[r2SCAN+rVV10 and r2SCAN] rhombohedral Ge7 Sn1 Te8 in R3m, No. 160: average LO phonon energy = 18 meV
[r²SCAN] tetragonal As1 Ca2 N1 Sr1 in P4/mmm, No. 123: average LO phonon energy = 28 meV
[r2SCAN+rVV10 and r2SCAN] orthorhombic Se2 Th1 in Pnma, No. 62: average LO phonon energy = 22 meV
[r2SCAN+U] rhombohedral Ni1 O6 Y2 Zn1 in R3̄, No. 148: average LO phonon energy = 47 meV
[r2SCAN+rVV10 and r2SCAN] K3SbSe4 in R3c: average LO phonon energy = 19 meV
[r2SCAN+rVV10 and r2SCAN] MgSc2Te4 in Fd-3m: average LO phonon energy = 30 meV
[r²SCAN] B-V2O5 in C2/c: average LO phonon energy = 82 meV
[r²SCAN] La2Pt2O5 in P42/m: average LO phonon energy = 39 meV
[r2SCAN+rVV10 and r2SCAN] Sr2CaAl2As4 in C2/m: average LO phonon energy = 26 meV
[r²SCAN] monoclinic C1 F1 La1 N2 in P2₁/m, No. 11: average LO phonon energy = 50 meV
[r²SCAN] rhombohedral Ag3 Bi3 S8 Sn1 in R3̄m, No. 166: average LO phonon energy = 26 meV
[r2SCAN+rVV10 and r2SCAN] tetragonal Cu6 Ta1 Te8 V1 in P4̄m2, No. 115: average LO phonon energy = 15 meV
[r2SCAN+rVV10 and r2SCAN] monoclinic In2 S1 Se2 in C2/m, No. 12: average LO phonon energy = 28 meV
[r²SCAN] trigonal As2 Ca1 Cd2 in P3̄m1, No. 164: average LO phonon energy = 26 meV
[r2SCAN+rVV10 and r2SCAN] tetragonal Ba2 Bi1 O1 Sb1 Sr2 in I4mm, No. 107: average LO phonon energy = 20 meV
[r²SCAN] YBi(AsO4)2 in I-4m2: average LO phonon energy = 54 meV